Computed values

crystal, symmetry, method, result
CuMgO2, C2/m, r2SCAN meta-GGA, volume 10 Å³/atom
beta-TaON, -, r²SCAN+rVV10, energy of formation -2.2 eV/atom
Zn5In2S8, I-4m2, r2SCAN meta-GGA, shear modulus 29 GPa; Young's modulus 74 GPa
MgZnTeSe, R3m, r²SCAN+rVV10, lattice thermal conductivity along a at 300 K by the Boltzmann equation in r2SCAN 14.95 W/(m K); lattice thermal conductivity along b at 300 K by the Boltzmann equation in r2SCAN 14.95 W/(m K); lattice thermal conductivity along c at 300 K by the Boltzmann equation in r2SCAN 11.13 W/(m K); free path beyond which half of the heat is carried at 300 K by the Boltzmann equation in r2SCAN 115.7 nm; mean lattice thermal conductivity with one isotope of each element at 300 K by the Boltzmann equation in r2SCAN 14.31 W/(m K); share of the heat-carrying phonons' scattering that is by four-phonon collisions at 300 K by the Boltzmann equation in r2SCAN 16.4 %